{"compound": "ruthenium interstitial in amorphous GeO₂", "system": "charge +1, Fermi level at mid-gap, mean over cells' lowest sites", "method": "DD-PBE0 on r2SCAN geometries", "remark": "not checked against measurements; a learned potential made the glass", "solution energy (against a free Ru atom) [eV]": -3.49}
{"compound": "vapor-phase abstraction reaction of SiH(CH₃)₃ with bromine atoms producing Si(CH₃)₃ and HBr", "method": "collision-limit rate theory on r2SCAN-D4//ωB97X-D3(BJ)", "remark": "no saddle was found, and the real rate may be far lower", "log10 of an upper bound on the rate constant in cm³ molecule⁻¹ s⁻¹ (100 °C, high-pressure limit)": -9.8, "log10 of an upper bound on the rate constant in cm³ molecule⁻¹ s⁻¹ (200 °C, high-pressure limit)": -9.6, "log10 of an upper bound on the rate constant in cm³ molecule⁻¹ s⁻¹ (300 °C, high-pressure limit)": -9.5, "log10 of an upper bound on the rate constant in cm³ molecule⁻¹ s⁻¹ (400 °C, high-pressure limit)": -9.4}
{"compound": "hexagonal lanthanum(III) oxide", "system": "Zr atom occupying a La lattice site neighboring an interstitial H atom, in its lowest form at each charge", "method": "DD-r2SCAN", "remark": "not checked against measurements", "lowest principal value of the elastic dipole (positive if it expands the crystal) (charge +2, Fermi level at the valence band top) [eV]": -4.3, "middle principal value of the elastic dipole (positive if it expands the crystal) (charge +2, Fermi level at the valence band top) [eV]": -0.5, "highest principal value of the elastic dipole (positive if it expands the crystal) (charge +2, Fermi level at the valence band top) [eV]": 4.6}
{"compound": "an extra Co atom in amorphous Al3O3N", "system": "charge +1, mean over cells' lowest sites", "method": "r²SCAN", "remark": "this method missed its lab check; a learned potential made the glass", "distance from Co to its nearest atom [Å]": 2.00}